Simulation summary

[r²SCAN+U (on a learned potential's structures, which DFT didn't relax again where its forces were small, with any size correction from that potential's own relaxations)] Magnéli phase V6O11, ion: H, by: interstitial, charge: 0, directions: 1: energy barrier ΔE_mig for H interstitial migration (uncharged cell, easiest route) = 1.165 eV